Computed values

* pre-reactive complex for gas-phase ligand exchange between Rh(CH2CHCH2)3 and AlI3 to form Rh(CH2CHCH2)2I and Al(CH2CHCH2)I2, in the singlet electronic state: ωB97M-V//ωB97X-D3(BJ) (remark: not checked against measurements) enthalpy relative to the separated reactants at 298 K -72.0 kJ/mol
* uncovered (110) face of tungsten, S atom (in C2H5S; bonded to C, and to 3 W of the surface) of the adsorbed product of the step EtSH → SEt* + H* (EtSH dissociates at a bond to H), surface coverage 0.88 nm⁻²: RPBE ΔSCF on r2SCAN+rVV10 geometries (remark: not checked against measurements; the product may have lower forms) core-level S 2p3/2 binding-energy shift (relative to S bonded to H and C in gaseous EtSH, after adding the adsorbate-free surface's work function) -1.55 eV